First-principles data

## gaseous FeI(CO)3, name: tricarbonyliodoiron
binary-encounter-Bethe (BEB) theory on Hartree-Fock orbitals with an ωB97M-V threshold results
remark: not checked against measurements; Hartree-Fock's electronic state may differ from DFT's; a ground state's spin is unsure
total electron-impact ionization cross section at the peak: 15.3 Å²
electron energy at the ionization cross section maximum: 83 eV